Simulation summary

With HSE06, we obtain for triclinic Bi12IrTa2ReO28 in P1 a volume of 14.9 Å³/atom.
Calculations on the (122) facet of orthorhombic HfTi2Ir5 in Amm2 with learned potential, on a structure that it relaxed and DFT didn't yield an adsorption energy of CO by a learned potential, on a structure that it relaxed and DFT didn't of -2.12 eV.
Calculations on monoclinic LaTaO4 in P21/c with r2SCAN yield an energy of formation of -3.42 eV/atom.
Calculations on a neutral Te vacancy in SrPbTe2 in I41/amd (Te-rich) with r2SCAN+rVV10 yield a defect formation energy of 3.33 eV.
Calculations on Ta2NbRu in Fm-3m with r2SCAN yield a shear modulus of 95 GPa and a Young's modulus of 252 GPa.
Calculations on tetragonal Ba2EuZn2 in I4/mmm with r2SCAN yield a shear modulus of 11 GPa and a Young's modulus of 28 GPa.
With HSEsol, we obtain for rhombohedral Pt7IrO15F in R3 a net moment of 0.00 μB/atom.
With an optimally tuned hybrid with spin-orbit coupling, we obtain for Rb6BaCa4Zr3O14 in C2/m a computed band gap of 5.60 eV.
Calculations on monoclinic IrSiS in P21/c with r2SCAN, without spin-orbit coupling, averaged at 300 K, over all directions yield a mean hole mass of 0.42 mₑ.
Calculations on tetragonal NaMg2GaTe4 in I-4 with the study of doping limits (r2SCAN+rVV10, against HSE06's band edges) yield a n-type doping limit below the conduction-band bottom of 0.72 eV, a p-type doping limit above the valence-band top of 1.15 eV and a lower doping limit of 0.72 eV.
With r2SCAN+rVV10, we obtain for tetragonal RaLa2SnOS in P4/nmm a surface energy of the lowest termination of the easiest face of 0.39 J/m² and a work function of the lowest termination of the easiest face of 2.07 eV.
With r2SCAN+rVV10, we obtain for trigonal NaBa2PI2 in P-3m1 a density of 4.28 g/cm³, an energy above competing phases of 3 meV/atom and a cohesive energy of 3.63 eV/atom.
With r2SCAN+U, we obtain for VSiO4 in Cmcm a computed least direct gap of 1.98 eV.
Calculations on tetragonal Li6MgTe4 in P42/nmc with r2SCAN+rVV10 yield a volume of 25.1 Å³/atom.
With r2SCAN, we obtain for orthorhombic CsScF4 in Pmmn a net moment of 0.00 μB/atom.
With r2SCAN, we obtain for monoclinic Hf10Ge9TeO40 in C2 a net moment of 0.00 μB/atom.